Simulation summary

[r²SCAN] La₃RuSi₃ (C2/m), (010) surface, top layer La₃RuSi₃, then La₃RuSi₃: mean tensile surface stress (τ_11 + τ_22)/2 = 1.6 N/m